Computed values

Within DFT (r2SCAN), FrLiZnPo2 (I-4m2) is found to have a cell parameter a of 4.627 Å, a unit-cell parameter c of 16.28 Å, a density ρ of 6.798 g/cm^3, a mean nearest-neighbor separation of 3.081 Å and an average nearest-neighbor distance around Zn (CN = 4) of 2.831 Å.
AgCd2GaTe4 (I-42m) was studied in hybrid DFT (HSE06), where its cell parameter a equals 6.476 Å, its unit-cell parameter c equals 12.63 Å, its density ρ equals 5.724 g/cm^3, its mean nearest-neighbor separation equals 2.713 Å, its shortest Ag–neighbor distance in the first coordination shell equals 2.823 Å and its distance from Ag to its farthest first-shell neighbor equals 2.823 Å.
Al2PAs (P3m1, trigonal) (-1.5% [0001] uniaxial strain) was studied in DFT (r2SCAN), where its cell parameter a equals 3.944 Å, its unit-cell parameter c equals 6.369 Å, its density ρ equals 3.095 g/cm^3, its mean nearest-neighbor separation equals 2.384 Å, its shortest P–neighbor distance in the first coordination shell equals 2.361 Å and its distance from P to its farthest first-shell neighbor equals 2.391 Å.
PdNiCuSn (I-4m2) was studied in DFT (PBEsol), where its cell parameter a equals 3.893 Å, its unit-cell parameter c equals 7.374 Å, its density ρ equals 10.32 g/cm^3 and its mean nearest-neighbor separation equals 2.681 Å.